DFT results

compound, symmetry, case, functional, remark, result
conversion of adsorbed CH3CH2OH and adsorbed oxygen into adsorbed CH3CH2O and adsorbed OH on Ru(0001), -, -, rev-vdW-DF2, this method missed its lab check, activation barrier from the separately adsorbed reactants 0.45 eV
Ag4/Cu(100), -, "most stable configuration found, no reaction with the surface", r²SCAN+rVV10, this method missed its lab check, binding energy per atom against isolated adatoms (positive if bound) 0.20 eV; energy to detach one atom as an isolated adatom 0.31 eV; energy per atom relative to the bulk metal 0.13 eV; binding energy per atom against free atoms (positive if bound) 3.04 eV; energy to split into adsorbed clusters of 2 and 2 atoms 0.36 eV
gas-phase reaction BMe2(acac) → BMe2 + acac, -, acac: acetylacetonato, a collision-limit estimate on r²SCAN-D4//PBE0-D3(BJ), not checked against measurements, log10 of an upper bound on the high-pressure rate constant in s⁻¹ (200 °C) -36.1; log10 of an upper bound on the high-pressure rate constant in s⁻¹ (300 °C) -26.0; log10 of an upper bound on the high-pressure rate constant in s⁻¹ (400 °C) -19.0
amorphous HfO2 film on a monolayer of WS2, -, mean line of the regular O atoms inside the amorphous HfO2 in a stack, PBEsol ΔSCF on HSE06+D3(BJ) geometries, one small model of the interface, "core-level O 1s binding energy (from the valence band maximum of monolayer WS2, calibrated to one measured line) 529.35 eV"
one Ru atom on free-standing monolayer 1H-WS2 with two neighbouring empty S columns, -, -, RPBE on r²SCAN+rVV10 geometries, the same calculation in r2SCAN+rVV10 missed its lab check, "binding energy (at its deepest site, against the free atom, positive if bound) 4.13 eV; energy relative to the free atom (at the transition state for passing through) -1.99 eV; energy relative to an adatom on the pristine sheet (at its deepest site) -2.20 eV; energy relative to an adatom on the pristine sheet (at the transition state for passing through) -0.06 eV"
cubic HfN, Fm-3m, "Si randomly substituted for Hf, c = 12.0/100 per lattice site, or 24% relative to Hf sites only", GGA-PBEsol, the lattice partly rebuilt itself on relaxing; not fully relaxed, density 11.7 g/cm³; volume change from the perfect crystal with as many sites (uncertain by 0.5 points or more) -2.3 %
B19 MoRh, Pmma, "r2SCAN structure, axes b < a < c", HSE, the lattice has imaginary phonons at 295 K in one or more functionals, ballistic conductance per area (across the (001) plane) 0.958 ×10¹⁵ S/m²; ballistic conductance per area (across the (100) plane) 1.06 ×10¹⁵ S/m²; ballistic conductance per area (across the (010) plane) 1.28 ×10¹⁵ S/m²; ballistic conductance per area (across the (110) plane) 1.29 ×10¹⁵ S/m²; ballistic conductance per area (across the (101) plane) 1.08 ×10¹⁵ S/m²; ballistic conductance per area (across the (011) plane) 1.25 ×10¹⁵ S/m²
hexagonal Os, P63/mmc, "isolated [0001] nanowire with a diameter of 0.46 nm, made, 5 atoms per unit cell", r²SCAN, "this method missed its lab check on elements' work functions; the relaxation wasn't fully converged; magnetic here, unlike the bulk, perhaps spuriously", work function 4.49 eV